compound & case & method & remark & result \\
\hline
substitutional Zn at a site 4.4 Å below the Ir(111) surface & - & rev-vdW-DF2 & - & height h of Zn above the top atoms of the bare surface -4.41 Å; off-centre displacement of the zinc atom 0.01 Å; shortest Zn–Ir distance 2.74 Å; Bader charge on Zn 0.59 e; maximal displacement magnitude among host atoms 0.02 Å \\
Cu(110) with one top-layer Cu atom replaced by Zn & - & rev-vdW-DF2 & - & height h of Zn above the top atoms of the bare surface 0.11 Å; off-centre displacement of the zinc atom 0.11 Å; shortest Zn–Cu distance 2.54 Å; Bader charge on Zn 0.18 e; maximal displacement magnitude among host atoms 0.01 Å \\
Zn in place of one Mo atom in the top plane of the Mo(110) surface & - & rev-vdW-DF2 & - & height h of Zn above the top atoms of the bare surface 0.21 Å; off-centre displacement of the zinc atom 0.21 Å; shortest Zn–Mo distance 2.81 Å; Bader charge on Zn -0.19 e; maximal displacement magnitude among host atoms 0.09 Å \\
Zn in place of one Al atom 4.4 Å below the Al/Ir-terminated IrAl(110) surface & - & rev-vdW-DF2 & - & height h of Zn above the top atoms of the bare surface -4.41 Å; off-centre displacement of the zinc atom 0.01 Å; shortest Zn–Ir distance 2.59 Å; shortest Zn–Al distance 3.00 Å; Bader charge on Zn 0.52 e; maximal displacement magnitude among host atoms 0.04 Å \\
zinc incorporated at one Al lattice site 4.0 Å beneath the Al$_3$Ta(110) surface (Al-terminated) & - & rev-vdW-DF2 & - & height h of Zn above the top atoms of the bare surface -3.96 Å; off-centre displacement of the zinc atom 0.01 Å; shortest Zn–Ta distance 2.72 Å; shortest Zn–Al distance 2.83 Å; Bader charge on Zn -0.52 e; maximal displacement magnitude among host atoms 0.03 Å \\
substitutional Zn on one Si site 4.4 Å below the Si-terminated C54-TiSi$_2$(111) surface & shortest axis a, longest axis c & rev-vdW-DF2 & the clean surface is partly reconstructed & height h of Zn above the top atoms of the bare surface -4.37 Å; off-centre displacement of the zinc atom 0.03 Å; shortest Zn–Si distance 2.45 Å; shortest Zn–Ti distance 2.60 Å; Bader charge on Zn -0.23 e; maximal displacement magnitude among host atoms 0.12 Å \\
Zn_Al defect 5.5 Å beneath the Al-terminated (110) surface of γ-TiAl & indexed on the four-atom unit cell & rev-vdW-DF2 & - & height h of Zn above the top atoms of the bare surface -5.55 Å; off-centre displacement of the zinc atom 0.01 Å; shortest Zn–Al distance 2.79 Å; shortest Zn–Ti distance 2.83 Å; Bader charge on Zn -1.02 e; maximal displacement magnitude among host atoms 0.02 Å \\